formula	symmetry	system	theory	remark	result
tetragonal SnPd4Sr2Sb3	P-4m2, no. 115	neutral strontium interstitial, 30-site supercell, all Δμ = 0 relative to the elemental phases	rMS-RPBEl	doubtful: it includes the strain energy of another functional's geometry	E_form 2.86 eV
monoclinic ScYNa2Se4	P2/m, no. 10	sulfur atom occupying a selenium lattice site (next to 3 Na, 2 Sc and 1 Y), dopant: S, 12.5%	HISS	-	computed maximum gap around the Fermi energy 2.869 eV; computed HOMO-LUMO gap 2.869 eV